At the HSE level, AlAs<sub>5</sub>Ga<sub>4</sub> in I-4m2 shows a lowest q = 0 optical phonon frequency ν<sub>opt</sub> (minus sign if imaginary) of 63.33 cm-1.
At the GFN1-xTB (tight binding) level, Ge<sub>5</sub>Sn<sub>3</sub> in P-43m shows a ΔE<sub>mix</sub> vs. Fd-3m Ge and Fd-3m Sn of -183.0 meV/atom.
According to HSE, LiNa<sub>2</sub>Sb in F-43m has a bulk modulus B of 27 GPa.
At the GGA-PBEsol level, MgPd<sub>3</sub>Sc<sub>2</sub> in P4/mmm (+2.4% uniaxial strain along [110]) shows a calculated E<sub>g</sub> of 0.00 eV.
At the HISS level, Al<sub>4</sub>As<sub>4</sub>BSb in I-4m2 shows a calculated direct gap E<sub>g</sub>,dir of 1.363 eV.
According to GGA-PBEsol, BaCu<sub>2</sub>Mg in R-3m has an orientation-averaged ρλ product of 13.93 10⁻¹⁶ Ω m², a product of resistivity and electron mean free path in the ab plane of 11.86 10⁻¹⁶ Ω m², a ρ<sub>0λ</sub> along c of 21.37 10⁻¹⁶ Ω m², a polycrystalline Poisson's ratio ν (Hill average) of 0.324, a polycrystalline longitudinal elastic wave velocity v<sub>l</sub> of 3.506 km/s and a transverse elastic wave velocity in the polycrystal of 1.791 km/s.
According to GGA-PBEsol, GaNa<sub>3</sub>O<sub>8</sub>P<sub>2</sub> in C2/m (on the lattice of Na3InP2O8) has a lowest q = 0 optical phonon frequency ν<sub>opt</sub> (minus sign if imaginary) of 76.79 cm-1, a mean high-frequency relative permittivity of 2.797 and a mean long-wavelength refractive index of 1.672.
According to r²SCAN, AgCuSnTe<sub>4</sub>Zn in I-4 has a lowest q = 0 optical phonon frequency ν<sub>opt</sub> (minus sign if imaginary) of 40.74 cm-1.
At the r²SCAN level, HfP<sub>4</sub>Sc<sub>3</sub>Ti<sub>4</sub> in I4mm shows a formation energy of -1.25 eV/atom.
At the DFT-LDA level, Cs<sub>2</sub>I<sub>4</sub>Se in I4/mmm (-3% biaxial strain in the (001) plane) shows an E<sub>strain</sub> of 6.422 meV/atom and an average in-plane normal stress (+ tensile, − compressive) of -0.804 GPa.
At the GGA-PBEsol level, As<sub>3</sub>B<sub>5</sub>In<sub>2</sub>N<sub>4</sub> in Cm shows a V/N of 12.6 Å³/atom.
At the DD-r²SCANH level, HgBe3S3Se in R3m (-2% uniaxial strain along [11-20]) shows a calculated direct gap E<sub>g</sub>,dir of 2.471 eV.
At the AM05 level, MoSi<sub>2</sub>W in P4mm shows a formation energy of -0.45 eV/atom.
According to HSE12s, Ge<sub>2</sub>Si<sub>3</sub>Sn in I-4m2 has a calculated E<sub>g</sub> of 0.68 eV.
At the MACE-MPA-0 (machine-learned potential) level, Ga<sub>5</sub>In<sub>2</sub>Sb<sub>7</sub> in R3m (remark: without LO-TO splitting) shows a highest-frequency Γ mode without LO–TO splitting of 196 cm-1.
At the r²SCAN level, AlGaSe<sub>5</sub> in I-4 (at 1 GPa) (remark: without LO-TO splitting) shows a highest-frequency Γ mode without LO–TO splitting of 387 cm-1.